First-principles data

formula & case & functional & remark & log10 of the net turnover frequency in s⁻¹ at 150 °C, neglecting competing reactions & log10 of the net turnover frequency in s⁻¹ at 250 °C, neglecting competing reactions & log10 of the net turnover frequency in s⁻¹ at 350 °C, neglecting competing reactions & log10 of the net turnover frequency in s⁻¹ at 450 °C, neglecting competing reactions \\
\hline
amorphous Al2O3 with 7.2 OH per nm² & reaction AlMe3 → AlMe2* + Me* (AlMe3 = trimethylaluminium), 1.11 nm² cell, gas at 10 Pa & transition-state theory on rev-vdW-DF2//r2SCAN+rVV10 & this method missed its lab check on sticking probabilities; includes a surface proton's move; one patch of a glass that a learned potential made; other bonds change too; the product can fall back, so it assumes a further step that takes 1 s; the slab has a lower form; with estimated vibrations & 0.7 & 0.0 & -2.3 & -4.1 \\